Computed values

Task: estimate the r²SCAN+rVV10 result for Lu2PI2 (P-3m1, #164).
Answer: ΔEf -1.6 eV per atom